Pb4HfO6 (R-3c) by SCAN → computed E_gap 1.74 eV
Pb3Si5 (Amm2, #38), under +2.4% shear between [001] and [010] by PET-OMAD-S (machine-learned potential) → E_strained − E_unstrained 0.928 meV/atom, shear stress 0.534 GPa
Cl6CsKTe (F-43m, #216), +1% strain applied along the [110] axis by HSE06@PBE → computed minimum direct band gap 3.660 eV
Mg3O4Zn (P-6m2, #187) by GGA-PBE → formation enthalpy -2.36 eV atom⁻¹